Within HSE06 ΔSCF on r2SCAN geometries, a Zn atom (neighbours O at 1.91, 1.99 and 2.00 Å; H at 1.62 Å; nearest metal In at 3.01 Å; 1.62 Å from the defect) at an O vacancy with one H 3.9 Å away (charge -1; as H on metal; the missing O was bonded to 2 In and 1 Zn; the metals nearest to the vacant site are Ga at 1.1 Å, Zn at 1.8 Å, Zn at 2.0 Å, In at 3.3 Å and Zn at 3.4 Å) in a-InGaZnO (In:Ga:Zn = 3:1:1) (remark: not checked against measurements; a learned potential made the glass; it may ionize in a larger cell; metals trap two of the electrons, and in HSE06 such forms are almost never as stable as charge +1; without the cell's charged background, about 0.2 eV higher per unit of positive charge) is found to have a Zn 2p core-level shift (CLS) from the mean Zn binding energy in the pristine film of -0.06 eV.
Within r2SCAN ΔSCF, a Zn atom (neighbours O at 1.89, 1.94, 2.02 and 2.08 Å; nearest metal In at 2.90 Å) in a-InGaZnO (In:Ga:Zn = 5:1:6) (melt-quench model no. 6, without defects) (remark: not checked against measurements; a learned potential made the glass) is found to have a Zn 2p core-level shift (CLS) from the mean Zn binding energy in the pristine film of 0.15 eV.